Calculated properties

According to LDA, ordered InSb₀.₇₅As₀.₂₅ (P4̄3m) (remark: doubtful: it includes the strain energy of another functional's geometry) has an excess enthalpy over a mechanical mixture of F4̄3m InSb and F4̄3m InAs of 14.82 meV per atom.

According to r²SCAN+D3(BJ), In2SbAs (P-4m2) (remark: doubtful: it includes the strain energy of another functional's geometry) has an excess enthalpy over a mechanical mixture of F4̄3m InSb and F4̄3m InAs of 24.39 meV per atom.